Within r²SCAN, the nitrogen-on-oxygen substitutional defect in InGaZnO4 (amorphous, low density, 4.75 g/cm³) (charge -1, as a nitride ion, with N bonded to Ga at 1.82 Å, In at 2.05 Å, In at 2.11 Å) (remark: a learned potential made the glass) is found to have a highest defect-mode frequency in the harmonic, fixed-host approximation of 792 cm⁻¹ and a q_Bader of that N of -1.53 e.